Formula  Symmetry  System  Method  Result  measured
Ba3BPO3  P63/mmc, no. 194  +2% biaxial strain in the (0001) plane, other dimensions held  GGA-PBEsol  total energy per atom referenced to zero strain 7.337 meV per atom; average in-plane stress (tensile positive) 2.804 GPa  -
NiCo  P4/nmm, no. 129  -  revTPSS  average DOS within approximately ±0.2 eV of the Fermi level 1.177 states/eV per atom; spin polarization P close to the Fermi level -75.30 %; max. atomic spin moment ms 1.684 μB  NiCo (Fm-3m): ordered moment 1.8 μB (for Co, neutron diffraction)